First-principles data

HfTa2Ge2 (P4/mbm) by PET-MAD-S 1.6 (machine-learned potential) => C44 86.28 GPa, maximum zone-centre vibrational frequency of the computational cell 265.4 cm-1, polycrystalline Poisson's ratio ν (Hill average) 0.281, polycrystalline P-wave velocity 4.441 km s⁻¹, transverse elastic wave velocity in the polycrystal 2.453 km s⁻¹, Debye temperature from elastic constants 316.0 K
(110) monoclinic MnCo4Pd surface (P2/m), 4.4-Å-thick slab by DFT-PBEsol => surface formation energy 2.41 J m-2
(010) antipolar orthorhombic ZrO2 surface, 10.0-Å-thick slab by DFT-PBEsol => surface formation energy 1.73 J m-2; vs lab value: ZrO2 (monoclinic, P21/c): mean surface energy = 1.9 J/m² (surface enthalpy, derived from experimental data)
(100) monoclinic SnTe5 surface (P2/m), 11.0-Å-thick slab by DFT-HSE06 => electronic density of states near the Fermi level (within about 0.2 eV) 0.567 states/eV per atom